DFT results

r²SCAN run on Sr3AsP (Pmmn, No. 59) finished: ΔE_f = -1.3 eV atom⁻¹
HSE run on cesium lithium copper bromide (CsLiCu2Br4) (I222, No. 23) finished: computed electronic band gap = 3.7 eV
HSE run on Ag2ZnSiS4 (I-4, No. 82), uniaxially strained by +0.8% along [110] finished: average volume per atom = 21 Å³ per atom
r²SCAN run on barium rhenium hydride (Ba2ReH7) (Cm, No. 8) finished: average volume per atom = 14 Å³ per atom
r²SCAN run on Rh2Ni3 (Immm), -0.5% biaxial strain in the (100) plane finished: longest Ni bond length in the first coordination shell = 2.616 Å, out-of-plane strain normal to (100) = 0.362 %
MACE-MPA-0 (machine-learned potential) run on magnesium aluminum boride (Mg3AlB8) (P6/mmm, No. 191) finished: C44 = 61.89 GPa, Voigt-Reuss-Hill Poisson ratio ν_VRH = 0.254, longitudinal sound velocity v_l (polycrystalline) = 10.80 km/s, transverse elastic wave velocity in the polycrystal = 6.204 km/s, Θ_D (elastic) = 982.6 K
GGA-PBEsol run on NiAg5 intermetallic (Cmmm, No. 65) finished: lowest optical-branch frequency at the BZ center (negative for an imaginary mode) = 100.9 cm-1
GFN1-xTB (tight binding) run on SiGe3 (R3m, No. 160), +1.5% equibiaxial strain in (0001) finished: computed electronic band gap = 0.2 eV
SevenNet-l3i5+D3(BJ) (machine-learned potential) run on SrSiSO6 (P312, No. 149) finished: C44 = 51.74 GPa, Voigt-Reuss-Hill Poisson ratio ν_VRH = 0.278, longitudinal sound velocity v_l (polycrystalline) = 7.549 km/s, transverse elastic wave velocity in the polycrystal = 4.188 km/s, Θ_D (elastic) = 622.3 K
SevenNet-l3i5 (machine-learned potential) run on Li6NO5I (F-43m) finished: ΔE_f = -1.4 eV atom⁻¹
GGA-PBEsol run on TiCu3 intermetallic (P4/mmm, No. 123) finished: electronic density of states near the Fermi level (within about 0.2 eV) = 0.685 states/eV per atom, mean magnitude of the group velocity on the Fermi surface = 4.455 10⁵ m/s, Voigt–Reuss–Hill shear modulus = 45.64 GPa, VRH Young's modulus = 124.3 GPa, C11 = 178.2 GPa, C12 = 120.0 GPa
mBEEF run on tantalum zirconium molybdenum sulfide (TaZrMoS6) (P3m1, No. 156) finished: electronic density of states near the Fermi level (within about 0.2 eV) = 0.366 states/eV per atom